| Formula | Functional | Lowest optical phonon at the zone centre (negative if imaginary) [cm⁻¹] | Mean electronic relative permittivity | Long-wavelength refractive index (mean over directions) | Birefringence (extraordinary less ordinary index) | expt. |
|---|---|---|---|---|---|---|
| 2H-aluminium phosphide | DFT (PBE) | 105.3 | 8.213 | 2.866 | 0.061 | AlP (F-43m): refractive index 3.03 (near the band-gap wavelength); AlP (sphalerite, F-43m): electronic permittivity 7.5 (derived from refractive index measurements) |